When YAsTe (Pnma, no. 62) (gap: own, wavelength: 589, thickness: 500) is calculated with r²SCAN with independent particles and r²SCANh's gap, at long wavelengths, the long-wave refractive index by independent particles is 4.06 and the long-wave birefringence by independent particles is 0.562.